Simulation summary

Crystal, Case, Theory, Remark, Surface energy [J/m2]
spinel CdAl2S4, "(311) facet, alternative termination", r2SCAN, perhaps lowered by a distortion, 0.63